According to PBEsol on HSE06 geometries, the Vac_O defect in monoclinic HfO₂ (charge -2, spin 1, on the O site with 4 Hf at a mean 2.20 Å, about C1 symmetry, nucleus: Hf with 7 O at 2.06 to 2.24 Å, 3.42 Å from the atom with the most spin) (remark: the ground state is unsure) has a net spin on the atom (in its Voronoi cell) of 0.028 electrons.

At the PBE0-D3(BJ)//ωB97X-D3(BJ) level, WOF₄ → WF₄ + O (gas phase) (remark: not checked against measurements) shows a bond dissociation energy at 0 K of 7.11 eV.

According to PBEsol ΔSCF on r²SCAN geometries, an O atom (bonded to 1 Al at 1.81 Å and 2 Mo at 1.97 to 2.06 Å; 2.5 Å from the defect's centre; 1.3 Å outside the electrode's outer plane) at a Mo vacancy (0.3 Å outside the electrode's outer plane) in a stack of Mo(110)/a-Al₂O₃/Mo(110) MIM structure with 6.2 added oxygen atoms per nm² (remark: atoms' shifts narrowly missed their lab check; one small model of the interface; the stack has a lower, rebuilt form) has a core-level O 1s binding-energy shift (relative to the same atom without the defect) of -0.73 eV, an initial-state part of the O 1s shift (relative to the same atom without the defect) of -0.76 eV and a final-state (screening) part of the O 1s shift (relative to the same atom without the defect) of 0.03 eV.

In the lab, Ti3O5 (C2/m) shows a formation enthalpy of -2457.7 kJ/mol, or -3.184 eV/atom (298 K). At the r²SCAN+rVV10//rev-vdW-DF2 level, Ti₃O₅ [C2/m, monoclinic] (remark: not checked against measurements) shows a formation energy of -3.29 eV/atom.

According to r²SCAN+rVV10, the reaction SiH2Cl2(g) → SiHCl2* + H* (dissociative adsorption; SiHCl2 goes to the Si atom and H to the Ga atom) at the two atoms of one dimer (bare Si and bare Ga) on bare silicon (001) wafer surface, 2×1 reconstructed (2.36 nm² cell) has a Si-Si distance at the transition state (a bond that the reaction forms) of 2.65 Å, a H-Ga distance at the transition state (a bond that the reaction forms) of 1.70 Å, a Si-H distance at the transition state (a bond that the reaction breaks) of 1.67 Å and a lower bound on the transition state's imaginary frequency of 72 cm-1.

At the RPBE + transition-state theory with a kT/h prefactor level, ordinary Ga–O bond in the vicinity of the interface of amorphous HfO₂ on amorphous InGa₃Zn₂O₈ (2.2 Å into the amorphous InGa3Zn2O8 from interface 1, total charge 0, reaction: Ga-O + H2 → Ga-H + H-O) (remark: one path at one site in one model; the bonds that change differ from those named; not checked against measurements) shows a log10 of the zero-point-corrected forward rate per second (at 125 °C) of -4.4, a log10 of the zero-point-corrected forward rate per second (at 400 °C) of 2.9, a log10 of the zero-point-corrected reverse rate per second (at 125 °C) of -1.9 and a log10 of the zero-point-corrected reverse rate per second (at 400 °C) of 4.4.

According to collision-limit rate theory on r²SCAN-D4//ωB97X-D3(BJ), the gas-phase reaction Al(CH3CH(CH3)O)(CH3)2 + Si(NH2)(OSiH3)3 → Al(NHSi(OSiH3)3)(CH3)2 + CH3CH(CH3)OH (second reactant: a molecular model of an amino group on oxide; surface modeled: silicon oxynitride) (remark: not checked against measurements; no saddle was found, and the real rate may be far lower; the pair has a much lower bound form, so the molecule may stay on the site instead; the new group bends back onto the metal, which a surface may not allow) has a log10 of an upper bound on the rate constant in cm³ molecule⁻¹ s⁻¹ (100 °C, high-pressure limit) of -15.7, a log10 of an upper bound on the rate constant in cm³ molecule⁻¹ s⁻¹ (200 °C, high-pressure limit) of -14.7, a log10 of an upper bound on the rate constant in cm³ molecule⁻¹ s⁻¹ (300 °C, high-pressure limit) of -14.1 and a log10 of an upper bound on the rate constant in cm³ molecule⁻¹ s⁻¹ (400 °C, high-pressure limit) of -13.6.

At the HSE06 on r²SCAN geometries level, an O atom (bonded to 1 In, 1 Ga and 2 Zn; 2.86 Å from the defect) at an O vacancy (charge 0; the missing O was bonded to 2 In and 2 Zn; nearest metals Zn at 1.7 Å, In at 2.0 Å, In at 2.1 Å, Zn at 2.4 Å and In at 3.2 Å) in non-crystalline In–Ga–Zn oxide with [In]:[Ga]:[Zn] = 1:1:2 (remark: such values missed their lab check; a learned potential made the glass) shows a quadrupole coupling C_Q of ¹⁷O of -3.26 MHz.

At the r2SCAN level, wurtzite Al₀.₆₇Sc₀.₃₃N with carbon and oxygen impurities occupying 4.17% and 4.17% of the anion sublattice, respectively (stress-free, one quasi-random Al32Sc16C2N44O2 cell, single domain) (remark: the same calculation in r2SCAN+rVV10 missed its lab check) shows a piezoelectric constant d33 of 20.3 pm/V, a piezoelectric constant d31 of -7.2 pm/V, a piezoelectric constant d15 of -2.2 pm/V and a piezoelectric constant d33,f of a clamped film (along c) of 11.75 pm/V.

At the HSE06 on r²SCAN geometries level, a Ga atom (bonded to 4 O; to 5 O without the defect; 3.52 Å from the defect) at an O vacancy (charge 0; the missing O was bonded to 2 Ga; nearest metals Ga at 1.3 Å, Ga at 1.6 Å, Ga at 3.0 Å, Ga at 3.5 Å and Ga at 3.7 Å) in amorphous Ga2O3 (remark: such values missed their lab check; a learned potential made the glass; includes a lasting rearrangement of the glass) shows a quadrupole coupling C_Q of ⁷¹Ga of 16.7 MHz.

At the r²SCAN+rVV10 level, EtOH adsorbed on hydroxylated monoclinic ZrO2(-111), with 4.5 bridging OH per nm² (coverage 0.75 per nm², intact) (remark: a bond of the surface opens) shows a deformation energy of the surface of 0.71 eV, a deformation energy of the adsorbate of 0.19 eV, an interaction energy of the deformed adsorbate and surface of -2.28 eV and a nonlocal dispersion term of the adsorption energy of -0.24 eV.

According to rev-vdW-DF2, a bilayer of GaSe-type Ga2SSe (Se-Ga-Ga-S from the bottom) on H-MoTe2 midway between AbA BaaB and AbA CbbC stacking (sites lettered from the bottom, anions in capitals, strained to a common lattice) (remark: not checked against measurements) has an electrostatic potential step (vacuum above minus below) of -218.1 mV.